DFT results

When Ba2Zr2Ru7 intermetallic (P-3m1) is calculated with r²SCAN, the ρ_calc is 7.83 g/cm^3 and the energy of cohesion is 5.40 eV per atom.
When B10O9N4 (P-62m) is calculated with DD-RSH-CAM, the computed smallest vertical gap relative to the band gap Eg, both from DD-RSH-CAM is 0.00 eV.
When the barium strontium arsenide Ba2SrAs2 (P21/c) is calculated with r²SCANh, the total magnetic moment per atom is 0.00 μB/atom.
When the (210) surface of Ni4N (Pm-3m) is calculated with RPBE, the E_surf is 1.47 J/m^2.
When Zr2MoCN (Pmma) is calculated with r²SCAN, the shear modulus G is 151 GPa and the Young's modulus (Y) is 377 GPa.
We ran RPBE on the (102) surface of NiIn3 (Cm) (no spin) and found that its E_surf is 0.56 J/m^2.
We ran HSE on LiCaYMg3N4 (Pc) and found that its computed Eg (direct) is 3.36 eV and its computed Eg (with SOC) is 3.35 eV.
We ran r²SCAN on Ca4H5(NH)(NH2) (Cm) and found that its r2SCAN-calculated ε_inf is 3.69.
When ZrBe2 intermetallic (P6/mmm) is calculated with the RPA on formation and cohesion (on r²SCAN's orbitals), the atomisation energy per atom within the random phase approximation (RPA) is 4.31 eV per atom.
When Re5Al8 (I4/m) is calculated with r²SCAN, the total magnetic moment per atom is 0.00 μB/atom.
When CsHf2Ti4GaSi9Te2 (Pmm2) is calculated with r²SCAN+rVV10, the volume per atom is 17.9 Å³/atom.
We ran r²SCAN on SrLa2Al3O9 (P-3m1) (remark: the magnetic order is undecided) and found that its total magnetic moment per atom is 0.06 μB/atom.
When LiScTe2 (R-3m) is calculated with r²SCAN+rVV10, the total magnetic moment per atom is 0.00 μB/atom.
When ThCoNiGa2 intermetallic (P4/nmm) is calculated with r²SCAN, the volume per atom is 16.8 Å³/atom.
We ran HSE on the gallium aluminum nitride GaAl2N3 (Cmc21) and found that its volume per atom is 10.7 Å³/atom.
When the (105) surface of ScCo2B2 (I4/mmm) (no spin) is calculated with r²SCAN, the E_surf is 2.46 J/m^2.
We ran HSE on OsGa2 (Fddd) and found that its computed energy gap is 1.29 eV.
When CuMgAsO4 (Cmcm) is calculated with r²SCAN, the volume per atom is 11.0 Å³/atom.
We ran r²SCAN+rVV10 on a copper interstitial in Li10PbHg5Sn4Te20 (I-4) (remark: with one Li atom pushed out of its site) and found that its relaxation volume of one Cu interstitial is 5.3 Å³.
We ran r²SCAN on a NaTi9Ta4NS25(001) slab (P1) and found that its E_surf is 0.06 J/m^2.
We ran r²SCAN on the calcium tin telluride Ca8Sn2Te9 (R-3m) and found that its volume per atom is 33.7 Å³/atom.
We ran r²SCAN on LuSc2SbO7 (Cmcm) and found that its total magnetic moment per atom is 0.00 μB/atom.
We ran r²SCAN on TlLa2AlTa2O10 (C2/c) and found that its total magnetic moment per atom is 0.00 μB/atom.
We ran HSE06+D3 on ZnAlAsSe (R3m) and found that its computed energy gap is 2.56 eV.